First-principles data

At the AM05 level, rhombohedral C₂Mo₂N₃Ti₃ (R3m) (16 GPa) shows a N(E) within ~0.2 eV of E_F of 0.412 states/eV per atom. At the r2SCAN+rVV10 level, rhombohedral Ag₂In₂SbSn (R3m) shows a N(E) within ~0.2 eV of E_F of 0.366 states/eV per atom.